Sr2UCu2S5 (C2/m, monoclinic) (applied [001]–[010] shear of +4.5%) was studied in PBEsol+SOC, where its largest spin moment on one atom equals 1.613 μB and its largest orbital moment on one atom, in size equals 1.979 μB.

Within DFT (LDA), MnSe2 (P-3m1) (spins 120° spiral) is found to have a largest spin moment on one atom of 2.598 μB. As measured, MnSe2 (pyrite, Pa-3) has an ordered moment of 5 μB (for Mn).

Within DFT (LDA), CrNiF6 (R-3) (-2% biaxial strain in the (0001) plane) (remark: doubtful: the run may have ended in a false, metastable or unconverged electronic or spin state) is found to have a largest spin moment on one atom of 0.000 μB.

In3TiCu2O6 (C2/m, monoclinic) was studied in hybrid DFT (HSE06) (remark: doubtful: the result may have an error that comes from the set-up or the analysis), where its largest spin moment on one atom equals 0.777 μB.

AlVNb2O8 (Cm, monoclinic) (ferromagnetic order) was studied in mBJ, where its largest spin moment on one atom equals 1.726 μB.

Within BEEF-vdW, CoPt3 (P4/nmm) (remark: doubtful) is found to have a largest spin moment on one atom of 1.838 μB. Experiment gives CoPt3 (L1_2 ordered, Pm-3m) an ordered moment of 1.64 μB (for Co, bulk, chemically ordered, polarized neutron scattering).

C4H8CuN2O4 (P21/c) (at 4 GPa) was studied in PBEsol+D3(BJ), where its largest spin moment on one atom equals 0.557 μB.

Within HSE12s, Cu2MoCl6 (R-3, rhombohedral) is found to have a largest spin moment on one atom of 1.793 μB.

Nd2AlNO3 (I4mm, tetragonal) was studied in DFT-PBEsol, where its largest spin moment on one atom equals 2.860 μB.

Within DFT (r2SCAN), VAu2 (Cmcm, orthorhombic) is found to have a largest spin moment on one atom of 2.143 μB.

Within WC, chromium(II) oxide (CrO) (P4_2/mmc, tetragonal) ((001) plane strained biaxially by -0.8%) is found to have a largest spin moment on one atom of 2.951 μB.

RbCrVCl6 (P-31m, trigonal) was studied in DFT-PBEsol, where its largest spin moment on one atom equals 3.203 μB and its energy relative to the P312 order equals 22.75 meV/atom.